| crystal | case | theory | remark | kinetic energy of the slab (at 1.3 fs) [eV] | kinetic energy of the slab (at 24 fs) [eV] | kinetic energy of the slab (at 44.4 fs) [eV] | kinetic energy of the slab (at 64.8 fs) [eV] | kinetic energy of the slab (at 85.8 fs) [eV] | kinetic energy of the slab (at 108.8 fs) [eV] |
|---|---|---|---|---|---|---|---|---|---|
| uncovered Pt(111) substrate | one impact of a neutral 6.8 eV Xe atom, incidence angle 45° from the surface normal, impact parameters 0.44 and 1.89 Å to two top-layer Pt atoms, slab at 0 K, depth measured from the topmost host atom, positive inward | r2SCAN molecular dynamics | one trajectory, not a mean | 0.00 | 0.00 | 0.00 | 0.00 | 0.02 | 0.27 |